TiF₂Cl₂ in Cmmm (-0.5% biaxial strain in the (010) plane) was studied in r2SCAN+D3(BJ) (remark: doubtful), where its CBM effective mass equals 1.46 m0.
Within DFT (PBEsol), Al₂GeSiO₇ in Cm is found to have a calculated E_gap of 3.41 eV.
Cd₂In₃GaO₈ in R3̄m was studied in DFT (PBE), where its calculated E_gap equals 1.10 eV.
NaLiAl₂Se₄ in P4/mmm was studied in DFT (PBE), where its incompressibility equals 56 GPa.
CsKSnCl6 in F-43m (-2.4% uniaxial strain along [001]) was studied in MS2 (remark: doubtful), where its orientationally averaged effective hole mass (harmonic average) equals 1.696 m0.
Within DFT-LDA, Sc₄AlN₅ in R3̄m (+3% biaxial strain in the (0001) plane, other dimensions held) is found to have an E(ε) − E(0) of 31.43 meV/atom and a mean biaxial stress (tension positive) of 15.30 GPa.
Within PET-OMAD-S (machine-learned potential), GaAlNP in P6̄m2 (remark: without LO-TO splitting) is found to have a highest phonon wavenumber at q = 0 (without LO–TO splitting) of 578 cm-1.
Mg₆WTeO₁₂ in R3̄ was studied in DFT (PBE) (remark: doubtful: it includes the strain energy of another functional's geometry), where its enthalpy of formation equals -2.31 eV/atom.